Relaxed structures from a DFT study of the gas-phase insertion WOF4 + SiF2 → WO(SiF3)F3

They can include metastable forms and fragments. Learned potentials proposed many of the starting structures.

A free molecule (6 F, 1 O, 1 Si and 1 W atoms, singlet), relaxed in ωB97X-D3(BJ):
9
pbc="F F F"
W 1.165 0.332 -0.053
F 2.764 -0.537 0.359
F 1.036 -0.67 -1.604
F 0.844 0.578 1.752
F -2.155 0.66 0.994
Si -1.328 -0.276 0.025
F -1.439 -1.763 0.564
F -2.009 -0.219 -1.4
O 1.122 1.896 -0.637

The reactants' complex (6 F, 1 O, 1 Si and 1 W atoms, singlet), relaxed in ωB97X-D3(BJ):
9
pbc="F F F"
W -0.047 -0.709 0.687
F 1.532 -1.626 0.859
F -1.318 0.526 -0.128
F -0.599 -1.873 -0.643
F 0.719 0.8 1.423
O -0.944 -1.263 1.975
F 0.884 0.261 -1.194
Si -0.313 1.28 -1.893
F 0.086 2.605 -1.085
